1. elementary step cyclo[C(CH2CH3)CH2CH2CH2CH2]* → cyclo[C(CH2CH3)CH2CH2CH2CH]* + H* on the Al/Ir-terminated IrAl(110) surface: RPBE//rev-vdW-DF2 (remark: not checked against measurements) reaction energy relative to isolated adsorbed species, without coadsorbate interactions -0.69 eV